Simulation summary

ordered Sn0.75Ge0.25S2, isolated sheet, uniaxial Δa/a0 = +3% at fixed transverse dimensions, with a the shortest lattice vector by GGA-PBEsol -> ionisation energy 6.73 eV